Calculated properties

crystal, space group, case, functional, remark, result
Ca2CuTeO6, P-1, temperature: 300, HSE06, without scattering by spins, lattice thermal conductivity in its best direction at 300 K by the Boltzmann equation in HSE06 4.28 W/(m K); mean lattice thermal conductivity with one isotope of each element at 300 K by the Boltzmann equation in HSE06 3.57 W/(m K); lattice thermal conductivity along a at 300 K by the Boltzmann equation in HSE06 3.12 W/(m K); lattice thermal conductivity along b at 300 K by the Boltzmann equation in HSE06 3.17 W/(m K); lattice thermal conductivity along c at 300 K by the Boltzmann equation in HSE06 4.14 W/(m K)
PtI₂ (platinous iodide), Pnnm, "temperature: 900, bands: hse06, carriers: electrons, doping: 19", r²SCAN's bands fitted to HSE06's (with spin-orbit coupling), -, "band gap of the bands used, in HSE06 with spin-orbit coupling 1.94 eV"
Hf3 N2 O3, Cmcm, "wavelength: 248, thickness: 2000, diameter: 50, bias: 3, gap: HSE06, bands: semilocal", AMSET (on r²SCAN's bands), -, mobility of electrons in the photodiode 40.7 cm²/(V s); mobility of holes in the photodiode 41.7 cm²/(V s)
Cd3Zn2TeSe4, Imm2, (100) surface, r²SCAN+rVV10, -, surface energy 0.43 J/m2
Bi2Te3-type indium sesquitelluride, -, -, r²SCAN, -, ratio of the second-greatest to the greatest of the three principal plasma energies 0.74; share of sunlight that a flat surface absorbs 50 %; plasmonic quality −ε1/ε2 at 1064 nm 0.00; reflectance at 1064 nm 51 %; contrast of the reflectance between polarisations at 1064 nm 7 points
ordered FeGa₂.₅Al₀.₅, P2₁, -, r²SCAN, -, bulk modulus 108 GPa
CdZnSbAs, Pca21, -, strained cells' stresses (r²SCAN), -, "longitudinal modulus, as AMSET was given it 95 GPa"
Ge3NbN5, P-3m1, -, r²SCAN, the magnetic order is undecided, largest atomic moment 0.39 μB; magnetisation 0.09 T; size of the spin polarisation at Fermi level 68 %; lead of parallel spins over the best other order 0.0 meV per magnetic atom
Mo2Tc, I4/mmm, (102) surface, r²SCAN+rVV10, -, work function 4.31 eV
Ir2 O7 Sr2, Fd-3m, -, "Meep, on r²SCAN", -, wire-grid extinction ratio at 248 nm 12.2 dB; wire-grid transmittance at 248 nm 48 %
Mn1 P5 Si1, C2/m, -, r²SCAN, -, static permittivity 22.0
ZnPbP8, Cmcm, -, r²SCAN, -, net moment 0.00 μB/atom
Bi2Ta3Te5, I-43m, "temperature: 600, bands: hse06, carriers: holes, doping: 19", r²SCAN's bands fitted to HSE06's (with spin-orbit coupling), -, "band gap of the bands used, in HSE06 with spin-orbit coupling 0.54 eV"
BaLaN4, C2, (10-1) surface, r²SCAN, -, surface energy 0.57 J/m2
Ag1 Ga1 Mg1 Se3, Cm, -, perturbation theory (r²SCAN), -, "electronic permittivity, as AMSET was given it 6.3"
Ag3 Ge4 P6 Sn1, Fmm2, -, r²SCAN, -, bulk modulus 72 GPa
C3 Mo2 W2, P6₃/mmc, (20-21) surface plane, GGA-PBEsol, -, work function 4.93 eV
Cu1 Sb2, Fm-3m, -, G0W0@r²SCAN, -, lifetime of electrons at 2 eV by G0W0 10.5 fs; inelastic mean free path of electrons at 2 eV by G0W0 13.8 nm; inelastic mean free path of electrons at 5 eV by G0W0 2.8 nm; lifetime of holes at 2 eV by G0W0 12.8 fs; inelastic mean free path of holes at 2 eV by G0W0 10.5 nm
K2Pt2Ge, C2221, -, r²SCAN, -, net moment 0.00 μB/atom
HfTi5GaBiH2, P4/mmm, (112) surface, GGA-PBEsol, -, surface energy 1.52 J/m2
α-mercury(II) sulfide, P3₁21, temperature: 300, r²SCAN+rVV10, -, lattice thermal conductivity along c at 300 K by the Boltzmann equation in r2SCAN 1.50 W/(m K)
Cu1 Rh1 Si1, Pnma, -, r²SCAN, -, volume 12.4 Å³/atom
Ni1 Sc1, Pm-3m, -, r²SCAN+rVV10, -, calculated band gap 0.00 eV
wurtsalt ZnZrN₂, -, -, "r²SCANh, of the electrons alone, at long wavelengths", -, birefringence 0.274; refractive index 2.716
Ba3 Bi1 O1, Pm-3m, -, r²SCAN+rVV10, -, volume 31.7 Å³/atom
Li3 Mo4 S14 Sc3, P1, -, r²SCAN, -, shear modulus 18 GPa; Young's modulus 46 GPa
rock-salt ZrN, Fm-3m, -, r²SCAN+rVV10, -, net moment 0.00 μB/atom
Ir2Ga3, Pbcn, -, r²SCAN, -, density 12.68 g/cm³; energy above competing phases 65 meV/atom; cohesive energy 4.99 eV/atom; states at Fermi level 0.30 per eV per atom
HgCdTe2, I-42d, -, r²SCAN, -, shear modulus 14 GPa; Young's modulus 37 GPa
rucklidgeite (PbBi₂Te₄), -, -, r²SCAN+rVV10, -, "lowest optical vibration 29 cm⁻¹; highest vibration at Γ, with the longitudinal shift 143 cm⁻¹"
Be2SnGeP4, I-4, -, "AMSET without the carriers' screening of phonons (r²SCAN's bands fitted to HSE06's, with spin-orbit coupling)", -, mobility of electrons at 900 K by AMSET 58 cm²/(V s); peak power factor with electrons at 900 K by AMSET 67.5 μW/(cm K²); Seebeck coefficient with 10¹⁹ electrons per cm³ at 900 K by AMSET -454 μV/K; peak figure of merit with electrons at 900 K for an assumed lattice 1.68; mobility of electrons at 900 K by AMSET along the second-best axis 75 cm²/(V s); rate at which polar phonons scatter electrons in the pure crystal at 900 K 51.5 per ps
HfZrN2, I41/amd, (001) surface, r²SCAN, -, work function 2.08 eV